With our DFT code (LDA), we obtain for Zr in Al at 550 °C and +1.5 GPa (remark: positive pressure is hydrostatic tension) an activation energy for vacancy–solute exchange of 1.08 eV, an attempt frequency of 5.35 THz, an impurity diffusion activation energy of 1.80 eV and a decimal logarithm of the solute diffusion coefficient in square centimetres per second of -12.63.

With DFT (PBEsol), we obtain for Al-doped Cu (dilute limit, 600 °C) an activation energy for vacancy–solute exchange of 0.613 eV and a relaxation volume of the solute of 2.55 Å3.

With our DFT code (LDA), we obtain for cadmium in copper at −0.8 GPa and 600 °C (remark: positive pressure is hydrostatic tension) an activation energy for vacancy–solute exchange of 0.495 eV and a decimal logarithm of the solute diffusion coefficient in square centimetres per second of -13.60.

Calculations on zirconium in copper at −0.5 GPa and 800 °C with VASP (PBE) (remark: positive pressure is hydrostatic tension) yield an activation energy for vacancy–solute exchange of 0.151 eV, a relaxation volume of the solute of 12.9 Å3 and an attempt frequency of 4.63 THz.

With our DFT code (LDA), we obtain for magnesium in aluminum at +0.6 GPa and 220 °C (remark: positive pressure is hydrostatic tension) an activation energy for vacancy–solute exchange of 0.434 eV, a relaxation volume of the solute of 4.55 Å3, an attempt frequency of 5.34 THz and a decimal logarithm of the solute diffusion coefficient in square centimetres per second of -14.17.

Calculations on antimony in copper at −0.5 GPa and 800 °C with DFT (PBEsol) (remark: positive pressure is hydrostatic tension) yield an activation energy for vacancy–solute exchange of 0.456 eV, a relaxation volume of the solute of 10.9 Å3 and an attempt frequency of 3.22 THz.

Calculations on Sb in Ag at 300 °C with our DFT code (LDA) yield an activation energy for vacancy–solute exchange of 0.540 eV and a decimal logarithm of the solute diffusion coefficient in square centimetres per second of -16.00.

Calculations on Hf in Rh at 770 °C and −1.4 GPa with VASP (PBE) (remark: positive pressure is hydrostatic tension) yield an activation energy for vacancy–solute exchange of 0.964 eV, an attempt frequency of 2.43 THz, an impurity diffusion activation energy of 3.10 eV and a decimal logarithm of the solute diffusion coefficient in square centimetres per second of -16.87.

Calculations on Ag in Rh at 770 °C with DFT (PBEsol) yield an activation energy for vacancy–solute exchange of 1.10 eV and an attempt frequency of 3.59 THz.

With our DFT code (LDA), we obtain for hafnium in copper at +1.5 GPa and 480 °C (remark: positive pressure is hydrostatic tension) an activation energy for vacancy–solute exchange of 0.305 eV, a relaxation volume of the solute of 10.6 Å3, an attempt frequency of 3.88 THz and a decimal logarithm of the solute diffusion coefficient in square centimetres per second of -13.50.

Calculations on bismuth in silver at +1.5 GPa and 480 °C with our DFT code (LDA) (remark: positive pressure is hydrostatic tension) yield an activation energy for vacancy–solute exchange of 0.399 eV, a relaxation volume of the solute of 12.0 Å3, an attempt frequency of 2.00 THz and a decimal logarithm of the solute diffusion coefficient in square centimetres per second of -11.41.